Experimentally, undoped Cr2O3 (R-3c) has a band gap of 3.3 eV (mostly optical).
Q: What does PBEsol give for the P_O defect in chromia [R-3c, No. 167] (1-in-24 replacement)?
A: The calculated largest spacing between adjacent energy levels near the Fermi level is 0.433 eV and the calculated ε(lowest unoccupied) − ε(highest occupied) is 0.308 eV.

Q: What does PBEsol give for Cd8Zn4SeS7Te4 [P1]?
A: The V/N is 25.9 Å³ per atom.